Computed values

rev-vdW-DF2 gives the reaction Rh(acac)(CO)2* → Rh(acac)(CO)* + CO* on Rh(111) precovered with 3.8 CO per nm² (1.57 nm² cell, acac: acetylacetonate) (remark: this method missed its lab check on clean surfaces' barriers) an activation barrier from the adsorbed reactant of 0.33 eV, an energy of the transition state relative to the gas-phase reactant of -3.17 eV and an energy of the transition state less that on the clean surface, both relative to the gas of -0.14 eV.